crystal; symmetry; case; method; remark; electron affinity (EA) [eV]; experimental value
tetragonal ordered HgS0.4Te0.6; I-4m2; (100)-oriented surface, 4.4 Å thick; PBEsol; doubtful: the cells may differ in a second way, such as a distortion that only some of them made, so their differences needn't come from the stated change; 4.1; -
triclinic Ca3SiO4Br2; P-1; (110)-oriented surface, 8.8 Å thick; PBEsol; -; 2.3; -
orthorhombic Cu2O; Cmcm; (100)-oriented surface, 3.7 Å thick; vdW-DF3-opt2; -; 4.4; Cu2O (Pn-3m): electron affinity 3.1 eV (approximate value)
trigonal Ca2MgS3; P-3m1; (11-20)-oriented surface, 9.7 Å thick; PBEsol; -; 2.5; -